First-principles data

full matrix elements in PBEsol, on HSE06's bands gives ordered In0.2Al0.8Sb in I-4 (carriers: electrons) an electron mobility from full matrix elements of 350 cm²/(V s).
r2SCAN meta-GGA predicts that NbTaBa2O6 in Fm-3m has an energy of formation of -3.1 eV/atom.
r²SCAN+rVV10 gives CdCs4Te3 in P213 a density of 4.41 g/cm³, an energy above competing phases of 48 meV/atom and a cohesive energy of 2.61 eV/atom.
HSEsol gives NiFeZr2Sb2 in I-42d a net moment of 0.0 μB/atom.